amorphous InGaZnO4 (cooled at 270 K/ps), Zn atom (bonded to 4 O at 1.91 to 2.12 Å), defect-free, quenched sample 1 by r²SCAN (remark: such values missed their lab check; a learned potential made the glass) => ⁶⁷Zn NMR quadrupolar coupling parameter C_Q -20.0 MHz, electric field gradient asymmetry parameter 0.70